[DFT (r2SCAN)] TiN (Fm-3m), in compression along [110], other stresses relaxed: true compressive stress (at 12% compressive strain) = 73.9 GPa, true compressive stress (at 14% compressive strain) = 89.1 GPa, true compressive stress (at 16% compressive strain) = 103.2 GPa, true compressive stress (at 18% compressive strain) = 114.5 GPa
[LAK + Boltzmann transport with a constant mean free path] RhZn13 (C2/m), r2SCAN structure, axes c < b < a (remark: the same calculation in r2SCAN missed its lab check): apparent carrier density from the size of the mean Hall coefficient at 295 K = 6.26 ×10²² cm⁻³, Hall mobility at 295 K per nm of mean free path = 0.614 cm²/(V s)
[ωB97M-V/SMD//B3LYP-D4 with no outer waters] aqueous [Ca(SO4)(H2O)5], distorted pentagonal bipyramidal, singlet, ligand bound by 2 sulfuryl O; ligand, in any protonation state: sulfate: intrinsic atomic orbital charge on Ca = 1.76 e, intrinsic atomic orbital charge on the SO4 ligand = -1.86 e, mean intrinsic atomic orbital charge per water ligand = 0.02 e, intrinsic atomic orbital charge on the most positive H = 0.430 e
[DFT (r2SCAN)] HfZrO4 (Pc), H_i-H_i, polar orthorhombic phase, Hf and Zr in alternate (001) planes, charge 0, C1 symmetry, local vibrational mode: the highest of 4, mainly a stretch of H-H: share of the mode's kinetic energy (on the other of the defect's two H) = 0.51, share of the mode's kinetic energy (on one of the defect's two H) = 0.49
[transition-state theory on rev-vdW-DF2//r²SCAN+rVV10] β-Si3N4(0001) with 6.0 NH2 and 6.0 NH per nm², etch step (*N)2(*NH)SnF + HF(g) + H2O(g) → (*N)2SnF2···*NH2 + H2O(g) (HF adding across the Sn-N back bond (to *NH), with H2O as the proton's relay; Sn in place of the reacting Si atom), 1.50 nm² cell (remark: r2SCAN+rVV10 missed its lab check on barriers; a lower path may exist): log10 of the rate constant of crossing the barrier in s⁻¹ (from the adsorbed state, 25 °C) = -3.6, log10 of the rate constant of crossing the barrier in s⁻¹ (from the adsorbed state, 250 °C) = 2.9, log10 of the rate constant of crossing the barrier in s⁻¹ (from the adsorbed state, 600 °C) = 6.3
[scalar-relativistic CCSD(T)] pair of neutral Fe and Sb atoms in vacuum, lowest state found, head-on (180° c.m. scattering), c.m. energies (remark: not checked against measurements; less sure, as one determinant describes the pair poorly): distance of closest approach (at 30 eV) = 1.390 Å, distance of closest approach (at 100 eV) = 1.111 Å
[optB88-vdW//PBE0-D3(BJ)] gas-phase reaction Al(N(CH3)2)Cl2 → AlHCl2 + CH3NCH2 (remark: the same calculation in ωB97M-V missed its lab check on main-group barriers; the saddle lies below the separated products): activation enthalpy at 298 K (one step) = 144.2 kJ/mol
[hybrid DFT (HSE06)] 4H-SiC, Si_i defect, 4H polytype, charge +3, spin 1/2, about C3v symmetry, nucleus: C with 4 Si at 1.89 to 1.91 Å, 2.68 Å from the atom with the most spin, mean of 3 alike (remark: this charge is never the stable one): isotropic ¹³C hyperfine coupling a = 20.5 MHz, axial ¹³C hyperfine coupling b (A∥ = a + 2b) = 3.99 MHz, net spin on the atom (in its Voronoi cell) = 0.044 electrons, net s spin on the atom (in its PAW sphere) = 0.004 electrons, net p spin on the atom (in its PAW sphere) = 0.018 electrons
[r²SCAN on HSE06 geometries] GaN, V_Ga-Fe_Ga, charge -2, spin 3, about C1 symmetry, nucleus: N with 1 Fe at 1.84 Å and 2 Ga at 1.86 to 1.87 Å, 1.84 Å from the atom with the most spin (remark: the sign means little, as η is near 1): quadrupole coupling eQVzz/h of ¹⁴N = 1.19 MHz
[DFT (r2SCAN)] Ta at the Σ9 (114)[1-10] symmetric tilt grain boundary in bcc Mo, one solute atom per 0.84 nm² (remark: only its sign was checked against measurements): Rice-Wang change in the work of separation per solute atom (negative if embrittling) (solute at its most stable site on either fracture surface) = 0.45 eV, change in the work of separation per area (solute at its most stable site on either fracture surface) = 0.09 J/m²
[PBE0-D3(BJ)/SMD//B3LYP-D4 with no outer waters and a literature proton hydration energy] the aqueous equilibrium [Zr(C2O4)(OH)2(H2O)3] ⇌ [Zr(C2O4)(OH)3(H2O)]⁻ + H2O + H⁺, ligand, in any protonation state: oxalate (remark: the same calculation in ωB97M-V/SMD missed its lab check; the method's mean absolute error on like measurements is 4.1 log units): pKa at 25 °C = 2.9
[CCSD(T)//ωB97X-D3(BJ)] bimolecular gas-phase addition step NH3 + MoO2Cl2 → Mo(NH2O)(OH)Cl2 (remark: not checked against measurements; a large T1 diagnostic; its basis overbinds saddles with such heavy atoms, so the barrier is probably too low): activation enthalpy at 298 K (from separated reactants, triplet path) = 348.7 kJ/mol
[one-shot HSE06 on r²SCAN+rVV10 orbitals and geometries] a free-standing (001) film of 10 cation layers cut from rutile (P42/mnm) TiO2, bare (remark: this method missed its lab check; the k-mesh can miss a band edge): ionisation energy (from the bulk band edge, mean of both faces) = 6.64 eV
[HSE06 ΔSCF] amorphous ZrO2/amorphous Al2O3 heterostructure, O atom (bonded to 3 Al at 1.75 to 1.98 Å; 4.5 Å from the defect's centre; 1.9 Å into the amorphous Al2O3 from the interface) at an O vacancy (charge 0; 0.6 Å into the amorphous ZrO2 from the interface) in a stack (remark: atoms' shifts narrowly missed their lab check; one small model of the interface): core-level O 1s binding-energy shift (relative to the same atom without the defect) = -0.03 eV
[r²SCAN+rVV10] a parallel bilayer of WSe2 sliding from AbA BcB to AbA CaC stacking, under a vertical pressure of 2 GPa, sites lettered from the bottom, anions in capitals (remark: this method missed its lab check): width of a shear domain wall (Frenkel-Kontorova model) = 3.29 nm
[harmonic transition-state theory on optB88-vdW//rev-vdW-DF2] surface reaction Hf(NH)Cl(ads) → Hf(HCl)N(ads) on HfN(100) with Hf/N termination (remark: the same calculation in rev-vdW-DF2 missed its lab check on barriers; the program warned about an electronic state; probably too high; no saddle, and the path may rise further; a reactant or product has no intact minimum): log10 of the forward rate constant in s⁻¹ (200 °C) = -19.9, log10 of the forward rate constant in s⁻¹ (300 °C) = -13.8, log10 of the forward rate constant in s⁻¹ (400 °C) = -9.6
[RPBE//rev-vdW-DF2] elementary step CH3CH(CH3)CH3* → CH3CH(CH2)CH3* + H* at the Al/Sc-terminated (111) surface of Al3Sc (remark: the reactant is unbound in this method, so this means little): activation barrier from the adsorbed reactant = 1.65 eV
[optB88-vdW//rev-vdW-DF2] splitting of Al(CH2CHCH2)(C2H5)2* into Al(CH2CHCH2)(C2H5)* + C2H5* on the mixed aluminum/cobalt-terminated CoAl(110) surface (remark: the same calculation in rev-vdW-DF2 missed its lab check; a bond is so stretched that an adsorbate may be little more than its pieces; close to its periodic image, so may depend on the cell's size; the barrier may be far too high, as the path may not begin at the reactant's lowest pose; the path may not begin at the reactant's pose): activation barrier from the adsorbed reactant = 0.47 eV
[B2GP-PLYP-D3(BJ)//ωB97X-D3(BJ)] gas-phase dissociative electron attachment e⁻ + Ta(NEt2) → Ta⁻ + NEt2 (remark: not checked against measurements; spin-contaminated; an atom's spin-orbit lowering may be too small): thermochemical threshold energy at 0 K = 3.80 eV
[ωB97M-V//ωB97X-D3(BJ)] the gas-phase dissociation AsOI2⁺ (rearranged) → AsI2 + O⁺ (remark: not checked against measurements): dissociation energy at 0 K = 8.97 eV
[DFT (r2SCAN)] monoclinic HfO2 (P21/c), Si on Hf's site next to interstitial O, in its lowest form at each charge (remark: the supercell may bias an open shell's anisotropy; not checked against measurements): lowest principal value of the elastic dipole (positive if it expands the crystal) (charge +1, Fermi level at the valence band top) = -8.6 eV, middle principal value of the elastic dipole (positive if it expands the crystal) (charge +1, Fermi level at the valence band top) = -3.3 eV, highest principal value of the elastic dipole (positive if it expands the crystal) (charge +1, Fermi level at the valence band top) = 11.0 eV
[DFT (r2SCAN)] rock-salt InTe, cell and coordinates from the r²SCAN meta-GGA (remark: without dispersion, so weakly bound layers or chains may lie too far apart): product ρλ of resistivity and mean free path (constant mean free path) = 12.2 ×10⁻¹⁶ Ω m²
[DFT (r2SCAN)] the hcp Ru(0001) / bcc Mo(001) junction, listed from the bottom up, matched at 5:3 surface cells, strained by up to 2.6%, each crystal's close-packed rows turned from the last one's by 14° (remark: this method missed its lab check; an idealized interface; it has moments that may be an artifact; a lower structure may exist): work of adhesion (between the lower Ru and the upper Mo) = 4.73 J/m²
[r²SCAN+rVV10//rev-vdW-DF2] AlCl2I on the Al/Rh-terminated (110) surface of RhAl (remark: the same calculation in rev-vdW-DF2 missed its lab check on binding energies; a pose with a barely broken bond is lower; some starts fell apart, so it may be short-lived): harmonic free energy of adsorption at 10 Pa (200 °C) = -1.36 eV, harmonic free energy of adsorption at 10 Pa (300 °C) = -1.10 eV, harmonic free energy of adsorption at 10 Pa (400 °C) = -0.85 eV